First-principles data

Task: estimate the transition-state theory on rev-vdW-DF2//r2SCAN+rVV10 (no better than guessing on published processes) result for the initial uptake of bis(ethylcyclopentadienyl)ruthenium after the inhibitor 1,3-dimethylimidazol-2-ylidene (100 Pa; a full layer wherever it stays) on bare TiN(100) surface relative to an amorphous Si3N4 surface with NH2 and NH densities of 4.3 and 4.3 nm⁻² (precursor pressure at the surface 10 Pa) (remark: this method missed its lab check on sticking probabilities; first steps on ideal surfaces, not a film's selectivity; one patch of a glass that a learned potential made; the limits are for a further step that takes 1 s or no time; the slab has a lower form; this approach missed its lab check on selectivity; uptake on Si3N4 is rough; uptake on TiN(100) is rough).
Answer: lower-bound log₁₀ uptake-rate ratio, TiN(100)/Si3N4, at 150 °C 14.8 and upper end of the estimated range of log10 of the TiN(100)-to-Si3N4 uptake rate ratio at 150 °C 18.7